First-principles data

- adsorbate-free Mo (110) facet, O atom (bonded to C and Hf, and to Mo of the surface; one of 3 alike) of intact adsorbed Hf(OtBu)4, adsorbed at a surface density of 0.65 × 10¹⁴ per cm²: r2SCAN+rVV10 d(O–C) 1.44 Å, d(O–Hf) 2.17 Å, r(O_ads–Mo_surf) 2.16 Å, vertical position with respect to the top non-H surface atom prior to adsorption 2.3 Å
- diamond (C), complex formed by Al on a lattice site and O on a lattice site, C1 geometry, q = -2: DFT-r2SCAN oxygen–carbon bond distance in the defect center 1.285 Å, total spin magnetic moment 1 μ_B
- 4H-SiC, complex formed by Be at the Si position and an interstitial O atom, 4H structure, net charge -1, Cs-symmetric geometry: RPBE at r2SCAN's lattice oxygen–carbon bond distance in the defect center 1.367 Å, beryllium–oxygen bond distance in the defect center 1.771 Å
- hexagonal La2O3(0001) hydroxylated to 10.0 OH groups/nm², O atom (in C2H3O2; bonded to C, and to La of the surface; accepting an H bond from O; one of 2 alike) of reacted acetic acid (split into C2H3O2 (on La) and H (on O)), adsorbed at a surface density of 0.83 × 10¹⁴ per cm²: r2SCAN+rVV10 (remark: one of several forms of this termination; the surface is metastable, as it has a lower form; other products may be lower) d(O–C) 1.26 Å, r(O_ads–La_surf) 2.71 Å, accepted H-bond length (H···acceptor, O donor) 1.94 Å, vertical position with respect to the top non-H surface atom prior to adsorption 0.9 Å
- clean rutile TiO2(110), O atom (in CH3O; bonded to C, and to Ti of the surface) of the adsorbed product of the step MeOH → OMe* + H* (MeOH dissociates at a bond to H), adsorbed at a surface density of 0.87 × 10¹⁴ per cm²: r2SCAN+rVV10 (remark: the product may have lower forms) d(O–C) 1.41 Å, r(O_ads–Ti_surf) 1.80 Å, vertical position with respect to the top non-H surface atom prior to adsorption 0.8 Å
- α-cristobalite SiO2(101) surface with 4.9 single silanol groups per nm², O atom (in CHMnO2; bonded to C; accepting an H bond from O) of the adsorbed product of the step O-Mn(EtCp)* + HCOOH → O-Mn(O2CH)* + EtCpH (earlier: Mn(EtCp)2 binds at O-H and loses EtCp as EtCpH), adsorbed at a surface density of 0.61 × 10¹⁴ per cm²: r2SCAN+rVV10 (remark: the product may have lower forms) d(O–C) 1.24 Å, accepted H-bond length (H···acceptor, O donor) 1.47 Å, vertical position with respect to the top non-H surface atom prior to adsorption 2.2 Å